Computed values

## monocation [V(OH)2(H2O)4]⁺ in water solution, octahedral, triplet
B3LYP-D4/C-PCM with no outer waters results
largest harmonic wavenumber: 3824 cm^-1

## aqueous [Co(C3H4N2)(H2O)5]³⁺, octahedral, singlet, ligand bound by 1 ring N, protonated at ring N; ligand, in any protonation state: pyrazole
B3LYP-D4/C-PCM with no outer waters results
largest harmonic wavenumber: 3763 cm^-1

## aqueous [Co(C6H4O2)2]²⁻, distorted tetrahedral, quartet, ligand bound by 4 phenolic O; ligand, in any protonation state: catecholate
B3LYP-D4/C-PCM with no outer waters results
largest harmonic wavenumber: 3182 cm^-1

## C7H5N2⁻ anion in water, singlet; ligand, in any protonation state: benzimidazole
B3LYP-D4/C-PCM with no outer waters results
largest harmonic wavenumber: 3183 cm^-1

## [CrO2(OH)2] dissolved in water, tetrahedral, singlet
B3LYP-D4/C-PCM with no outer waters results
largest harmonic wavenumber: 3702 cm^-1

## monocation [Sr(H2PO4)(H2O)7]⁺ in water solution, square antiprismatic, singlet, ligand bound by 1 phosphoryl O, protonated at phosphoryl O ×2; ligand, in any protonation state: phosphate
B3LYP-D4/C-PCM with no outer waters results
largest harmonic wavenumber: 3850 cm^-1

## [RuOF3(OH)(H2O)] dissolved in water, distorted octahedral, singlet
B3LYP-D4/C-PCM with no outer waters results
largest harmonic wavenumber: 3808 cm^-1

## [AuCl2]⁻(aq), linear, singlet
B3LYP-D4/C-PCM with no outer waters results
largest harmonic wavenumber: 322 cm^-1

## singly charged C6H19N4 cation in the aqueous phase, singlet, protonated at amine N; ligand, in any protonation state: triethylenetetramine
B3LYP-D4/C-PCM with no outer waters results
largest harmonic wavenumber: 3573 cm^-1

## aqueous [Pd(NH3)3(H2O)]²⁺, square planar, singlet
B3LYP-D4/C-PCM with no outer waters results
largest harmonic wavenumber: 3787 cm^-1

## aqueous [Pt(NH3)(OH)(H2O)2]⁺, square planar, singlet
B3LYP-D4/C-PCM with no outer waters results
largest harmonic wavenumber: 3784 cm^-1

## Sn(C6H5N3)(H2O)3²⁺ (aq), distorted seesaw, singlet, ligand bound by 1 ring N, protonated at ring N; ligand, in any protonation state: benzotriazole
B3LYP-D4/C-PCM with no outer waters results
largest harmonic wavenumber: 3813 cm^-1